DFT results

According to r2SCAN+D3(BJ), a sheet of In8Te2Se3S3 (Cm) (1 layer) (remark: doubtful) has an electron affinity of 4.09 eV.
According to SG4, Zr substituting for Hf in MgHfPd2 (Fm-3m) (1 in 8) has a DOS within ~0.4 eV of EF of 0.601 states/eV per atom.